With DFT (r2SCAN), we obtain for the neutral Cu interstitial in CsKMg₂Sb₂ (P4mm, #99) (24-atom cell) a net spin magnetisation per cell of 1 Bohr magnetons and a largest on-site spin moment of 0.125 Bohr magnetons.